Q: What does HISS give for Y$_{3}$Fe$_{4}$B$_{4}$C$_{3}$ [I4/mmm]?
A: The highest spin moment of any atom is 2.474 μB.